DFT results

Hf4Zr2TiIrSi8 (space group Pm) / PBEsol / formation energy from the elements -0.80 eV atom⁻¹
rhombohedral Al1 Ga1 Mn1 Se4 (space group R3m) / vdW-DF-C09 (remark: doubtful: it includes the strain energy of another functional's geometry) / formation energy from the elements -0.50 eV atom⁻¹